Computed values

crystal & case & functional & remark & estimated final outward KE of escaped HfF$_4$ following a recoil of 8.789 eV [eV] \\
\hline
HfO$_2$($\bar{1}$11) (monoclinic), bare then modified, O ⟶ 2 F at 10.7 nm⁻² & recoil ejection of HfF5 from the surface, outward normal recoil on the HfF$_5$ moiety as a whole, bridging ligands shared with neighbours included, surface coordination 2 Hf-F/3 F-Hf, Hf 1.89 Å down from the highest atom, 1.31 nm² surface cell, 0 K & r2SCAN molecular dynamics & not checked against measurements; may be off, as the trajectory didn't conserve energy well & 0.62 \\